First-principles data

With r2SCAN, we obtain for the 99Ru Mössbauer effect in La-Ru-Sn compound La4RuSn3 (#25) an isomer shift against Ru metal (Ru) of -0.59 mm/s, a quadrupole coupling (Ru) of -1.16 mm/s, a field gradient Vzz (Ru) of -15.0 ×10²¹ V/m² and a field gradient's asymmetry (Ru) of 0.64.